* O vacancy with added H near the interface of amorphous HfO2 on monolayer MoS2, in the amorphous HfO2, 1.1 Å away from interface 1: HSE06+D3(BJ) (remark: one site in one model; shallow levels aren't counted; the passivant doesn't stay bonded at the defect; includes a wider rearrangement of the stack) charge state stable throughout the bandgap of single-layer MoS2 3 e